C22H12S4 [P-1] (under 3 GPa pressure) was studied in SCC-DFTB+LJ (tight binding) (remark: doubtful), where its electron band mass equals 2.99 m_e.